DFT results

[r2SCAN+D3(BJ)-ATM] GaIn3AlN5 (R3m, #160), constrained to the ScIn3AlN5 lattice: calculated lowest direct band-gap energy E_dir = 0.356 eV